DFT results

Task: estimate the r²SCAN+rVV10 result for a free-standing (211) slab of antipolar orthorhombic (Pbca) ZrO₂ with 2 cation layers (indices based on a 10.1 × 5.3 × 5.1 Å unit cell, bare surfaces) (remark: not checked against measurements; it may have no barrier to the lower form; only metastable).
Answer: interlayer separation Δz between cation planes 1 and 2 (plane 1 at the surface, two-face average) 2.972 Å

Q: What does r²SCAN+rVV10 give for an m-Hf₀.₅Zr₀.₅O₂ (111) slab in vacuum (P21/c, 5 cation layers) (alternating Hf and Zr planes, 2×1 supercell, clean surfaces) (remark: not checked against measurements)?
A: The interlayer separation Δz between cation planes 1 and 2 (plane 1 at the surface, two-face average) is 2.818 Å and the interlayer separation Δz between cation planes 2 and 3 (plane 1 at the surface, two-face average) is 2.830 Å.

Q: What does r²SCAN+rVV10 give for a free-standing (011) film of 8 cation layers cut from polar orthorhombic (Pca21) HfO2 (polar axis c, at +1.5% biaxial strain, with 1 × (OH⁻ added on the positive face and H⁺ added on the negative face) per 38 Å² cell) (remark: not checked against measurements)?
A: The d_1,2 (cation layers numbered from the P+ surface) is 1.352 Å, the d_2,3 (cation layers numbered from the P+ surface) is 1.958 Å, the d_3,4 (cation layers numbered from the P+ surface) is 1.692 Å, the d_4,5 (cation layers numbered from the P+ surface) is 1.809 Å, the d_5,6 (cation layers numbered from the P+ surface) is 1.705 Å and the d_6,7 (cation layers numbered from the P+ surface) is 1.857 Å.

Q: What does r²SCAN+rVV10 give for a free-standing (100) film of 6 cation layers cut from body-centred tetragonal (P42/mnm) AlN (indices based on a 5.3 × 5.3 × 3.1 Å unit cell, bare surfaces) (remark: not checked against measurements)?
A: The interlayer separation Δz between cation planes 1 and 2 (plane 1 at the surface, two-face average) is 2.498 Å, the interlayer separation Δz between cation planes 2 and 3 (plane 1 at the surface, two-face average) is 2.609 Å and the interlayer separation Δz between cation planes 3 and 4 (plane 1 at the surface, two-face average) is 2.627 Å.